Computed values

1. amorphous Si oxynitride with 50% N: r²SCAN+rVV10 (remark: a learned potential made the glass) mass density 2.691 g/cc, tensile modulus 160 GPa, mean coordination of the cations 3.98, bond length averaged over all bonds 1.690 Å, formation energy relative to the pure elements -1.89 eV per atom
2. a-Ni50B38W12: DFT-r2SCAN (remark: a learned potential made the glass) mass density 9.792 g/cc, mean coordination 11.3, bond length averaged over all bonds 2.348 Å, formation energy relative to the pure elements -0.112 eV per atom
3. non-crystalline SiO2-GeO2-ZrO2 (molar ratio 58:30:12): r²SCAN+rVV10 (remark: a learned potential made the glass) mass density 2.984 g/cc, tensile modulus 56.4 GPa, mean coordination of the cations 4.12, bond length averaged over all bonds 1.714 Å, formation energy relative to the pure elements -2.65 eV per atom
4. non-crystalline S40Sb32Ge18Ga10: r²SCAN+rVV10 (remark: a learned potential made the glass) mass density 4.504 g/cc, tensile modulus 34.1 GPa, mean coordination 3.01, bond length averaged over all bonds 2.513 Å, formation energy relative to the pure elements -0.210 eV per atom